{"formula": "non-crystalline 22La₂O₃-11GeO₂-67.1TeO₂ (mol%)", "xc": "r2SCAN+rVV10", "remark": "a learned potential made the glass", "harmonic heat capacity (100 K) [J/(g K)]": 0.187, "harmonic heat capacity (150 K) [J/(g K)]": 0.253, "harmonic heat capacity (200 K) [J/(g K)]": 0.299, "harmonic heat capacity (250 K) [J/(g K)]": 0.334, "harmonic heat capacity (300 K) [J/(g K)]": 0.359, "harmonic heat capacity (400 K) [J/(g K)]": 0.391}
{"formula": "non-crystalline Sb₂₅Ge₁₀Se₅₅S₁₀", "xc": "r2SCAN+rVV10", "remark": "a learned potential made the glass", "harmonic heat capacity (100 K) [J/(g K)]": 0.209, "harmonic heat capacity (150 K) [J/(g K)]": 0.247, "harmonic heat capacity (200 K) [J/(g K)]": 0.265, "harmonic heat capacity (250 K) [J/(g K)]": 0.275, "harmonic heat capacity (300 K) [J/(g K)]": 0.281, "harmonic heat capacity (400 K) [J/(g K)]": 0.287}
{"formula": "non-crystalline 51SiO₂-49MgO (mol%)", "xc": "r2SCAN+rVV10", "remark": "a learned potential made the glass", "harmonic heat capacity (500 K) [J/(g K)]": 1.02, "harmonic heat capacity (600 K) [J/(g K)]": 1.08}
{"formula": "non-crystalline C₅₆H₃₃B₁₁ (density 2.242 g/cm³)", "xc": "r2SCAN+rVV10", "remark": "a learned potential made the glass; the glass is under strong stress", "harmonic heat capacity (500 K) [J/(g K)]": 1.60, "harmonic heat capacity (600 K) [J/(g K)]": 1.84}
{"formula": "non-crystalline SiO₁.₂₈₆N₀.₄₇₆", "xc": "r2SCAN+rVV10", "remark": "a learned potential made the glass", "harmonic heat capacity (500 K) [J/(g K)]": 0.965, "harmonic heat capacity (600 K) [J/(g K)]": 1.03}
{"formula": "non-crystalline Ge₃₈As₂₃Te₃₉", "xc": "r2SCAN+rVV10", "remark": "a learned potential made the glass", "harmonic heat capacity (100 K) [J/(g K)]": 0.195, "harmonic heat capacity (150 K) [J/(g K)]": 0.227, "harmonic heat capacity (200 K) [J/(g K)]": 0.241, "harmonic heat capacity (250 K) [J/(g K)]": 0.249, "harmonic heat capacity (300 K) [J/(g K)]": 0.253, "harmonic heat capacity (400 K) [J/(g K)]": 0.258}
{"formula": "non-crystalline 42.9In₂O₃-37.1GeO₂-20SnO₂ (mol%)", "xc": "r2SCAN+rVV10", "remark": "a learned potential made the glass", "harmonic heat capacity (100 K) [J/(g K)]": 0.171, "harmonic heat capacity (150 K) [J/(g K)]": 0.249, "harmonic heat capacity (200 K) [J/(g K)]": 0.310, "harmonic heat capacity (250 K) [J/(g K)]": 0.355, "harmonic heat capacity (300 K) [J/(g K)]": 0.389, "harmonic heat capacity (400 K) [J/(g K)]": 0.432}
{"formula": "non-crystalline 70.9Ta₂O₅-18.8HfO₂-10.3TiO₂ (mol%)", "xc": "r2SCAN+rVV10", "remark": "a learned potential made the glass", "harmonic heat capacity (500 K) [J/(g K)]": 0.355, "harmonic heat capacity (600 K) [J/(g K)]": 0.368}
{"formula": "non-crystalline 59HfO₂-31TiO₂-10SiO₂ (mol%)", "xc": "r2SCAN+rVV10", "remark": "a learned potential made the glass", "harmonic heat capacity (100 K) [J/(g K)]": 0.139, "harmonic heat capacity (150 K) [J/(g K)]": 0.213, "harmonic heat capacity (200 K) [J/(g K)]": 0.272, "harmonic heat capacity (250 K) [J/(g K)]": 0.318, "harmonic heat capacity (300 K) [J/(g K)]": 0.352, "harmonic heat capacity (400 K) [J/(g K)]": 0.397}
{"formula": "non-crystalline C₆₉Si₃₁ (density 2.896 g/cm³)", "xc": "r2SCAN+rVV10", "remark": "a learned potential made the glass", "harmonic heat capacity (500 K) [J/(g K)]": 1.07, "harmonic heat capacity (600 K) [J/(g K)]": 1.16}
{"formula": "a-Co₈₂B₁₃Fe₅", "xc": "DFT-r2SCAN", "remark": "a learned potential made the glass", "harmonic heat capacity (500 K) [J/(g K)]": 0.453, "harmonic heat capacity (600 K) [J/(g K)]": 0.460}
{"formula": "non-crystalline Si₀.₇₂Y₀.₂₈O₁.₅₉₄N₀.₁₇₇", "xc": "r2SCAN+rVV10", "remark": "a learned potential made the glass", "harmonic heat capacity (500 K) [J/(g K)]": 0.769, "harmonic heat capacity (600 K) [J/(g K)]": 0.813}